hybrid DFT (HSE06) run on CsCuS4 [P212121], Ag_{Cu}, 25% Ag finished: computed largest Eg near the Fermi energy = 2.822 eV, computed gap between the highest occupied and lowest unoccupied levels = 2.822 eV
MS1 run on Al4SrY [F-43m], V_{Al}^{×}, 24-atom cell finished: N(E) within ~0.4 eV of EF = 0.510 states/eV per atom